Computed values

[DD-PBE0 on HSE06 geometries] wurtzite GaN (P63mc), As on Ga's site, charge +1, spin 1/2, about C3v symmetry, nucleus: Ga with 4 N at 1.95 Å, 3.03 Å from the atom with the most spin (remark: this charge is never the stable one): e²qQ/h for ⁶⁹Ga = 2.33 MHz, atomic spin population (Voronoi partitioning) = 0.003 electrons
[DD-PBE0 on HSE06 geometries] β-Ga2O3 (C2/m), Si on Ga's site next to interstitial O, charge 0, spin 1/2, on the Ga site with 4 O at a mean 1.84 Å, about C1 symmetry, nucleus: Ga with 6 O at 1.93 to 2.12 Å, 2.6 Å from the atom with the most spin (remark: this charge is never the stable one): e²qQ/h for ⁶⁹Ga = -15.8 MHz, atomic spin population (Voronoi partitioning) = -0.004 electrons
[r²SCAN on HSE06 geometries] InGaZnO4 (P2/m), Ga on Zn's site next to a vacancy of In, Ga and Zn ordered in rows, charge -1, spin 1/2, on the In site with 6 O at a mean 2.19 Å, about Cs symmetry, nucleus: Ga with 4 O at 1.81 to 1.90 Å, part of the defect, 5.72 Å from the atom with the most spin: e²qQ/h for ⁶⁹Ga = -12.2 MHz, atomic spin population (Voronoi partitioning) = 0.000 electrons